First-principles data

formula & system & method & remark & oxygen K-edge XAS onset (0.25 Mb cross-section threshold) [eV] & center of gravity of the O K-edge absorption from 528 to 548 eV [eV] & position of the 1st of 3 absorption peaks at the O K edge [eV] & O K-edge XAS peak position (peak 2 of 3) [eV] & photon energy at the 3rd of 3 O K-edge absorption maxima [eV] \\
\hline
InGaZnO4 in the amorphous state & O atom (neighbours Ga at 1.83 Å (which has 4 O), Ga at 1.92 Å (4 O), Zn at 2.12 Å (5 O)), defect-free, quenched sample 2, 1 eV broadening, energy scale calibrated to ZnO's measured peak & LAK with a full core hole on r2SCAN geometries & such values missed their lab check; a learned potential made the glass & 532.15 & 538.32 & 535.4 & 539.4 & 546.2 \\